First-principles data

[rev-vdW-DF2] SiCl2OCH(CH3)2 adsorbed on Si-terminated C54-TiSi2(111): minimum bond length from adsorbed-species oxygen to surface silicon = 1.88 Å, minimum bond length from adsorbed-species silicon to surface titanium = 2.54 Å, shortest Si(adsorbate)–Si(surface) bond length = 2.76 Å, r(C–C) within the adsorbate = 1.51 Å, d_C–O of the adsorbed species = 1.49 Å, d_O–Si of the adsorbed species = 1.78 Å
[PBEsol] 3-atom Rh nanocluster on adsorbate-free beta-Si₃N₄(0001), lowest total energy among the structures sampled, no cluster-surface reaction (remark: the same calculation in r2SCAN+rVV10 missed its lab check; the surface is metastable, as it has a lower form): energy gain per atom on clustering of isolated adatoms (positive if clustering is favourable) = 0.14 eV, energy required to detach a single atom from the cluster onto the bare surface as an isolated adatom = 0.16 eV, formation energy per atom with respect to bulk metal = 0.66 eV, mean adsorption energy per atom relative to free atoms (positive = exothermic) = 6.02 eV
[PBE0-D3(BJ)//ωB97X-D3(BJ)] the gas-phase dissociative ionization e⁻ + HfCl4(NH3) → HfCl3(NH3)⁺ + Cl + 2 e⁻ (remark: not checked against measurements): thermodynamic threshold energy at 0 K = 10.95 eV
[ωB97M-V//ωB97X-D3(BJ)] removal of NCO from gaseous Al(NCO)₂ to leave Al(NCO) (remark: not checked against measurements): BDE at 0 K = 3.02 eV
[PBEsol ΔSCF on r2SCAN+rVV10 geometries] α-cristobalite SiO₂ (101) with silanol number αOH = 4.9 nm⁻² (single silanols), O atom (in a molecule with no bond to the surface; bonded to H and C; donating an H bond to O) of intact adsorbed HCOOH, areal coverage of 0.61 per square nanometer (remark: its lab check passed, but had no case like this): O 1s XPS peak position on a binding-energy scale zeroed at the adsorbate-free surface's vacuum level and calibrated with one measured line = 539.90 eV, oxygen 1s core-electron binding energy shift (ΔCEBE) from the same level in the substrate = 1.96 eV
[r2SCAN+rVV10] regular Ga-O bond near the a-HfO₂/a-InGaZnO₄ interface, 1.4 Å into the amorphous InGaZnO4 from interface 1, total charge 0, reaction: among the atoms of Ga-O + H2, a step that breaks Ga-H, Ga-H and O-H and forms Ga-H, Ga-H and O-H (remark: one path at one site in one model; not checked against measurements): reaction energy (negative = exothermic) = -0.41 eV
[HSE06] amorphous ternary oxide containing gallium and zinc in a mole ratio of 5 to 1, O vacancy (charge +1; the missing O was bonded to 3 Ga and 1 Zn; nearest metals Ga at 1.6 Å, Zn at 2.2 Å, Ga at 2.5 Å, Ga at 2.5 Å and Ga at 3.2 Å) (remark: not checked against measurements; a learned potential made the glass): energy of charge state q minus the mean energy of states q−1 and q+1 (q is never stable when positive) = 0.18 eV
[LDA] SrHfO₃ crystallized in a perovskite lattice, epitaxial (001) film, -1% in-plane biaxial strain, P21/m symmetry, axes apc ≤ bpc (remark: the same calculation in PBEsol on the r2SCAN+rVV10 structure missed its lab check): high-frequency dielectric constant along a = 4.47, clamped-ion permittivity along the b axis = 4.44, optical dielectric constant along the c axis = 4.49